Simulation summary

Calculations on an isolated sheet of AlGaSe3 (C2/m) (1-layer) with rev-vdW-DF2 yield a reciprocal of the direction-averaged inverse hole effective mass of 2.586 m₀.

Calculations on Al2SiTe (I-42d) with mBEEF yield a reciprocal of the direction-averaged inverse hole effective mass of 0.284 m₀.